First-principles data

Crystal; Space group; Case; Functional; Energy of formation [eV]
MoGeSi; I4mm; neutral vacancy on the Si sublattice, 27-atom cell, from the pure elements; DFT-PBE; 2.2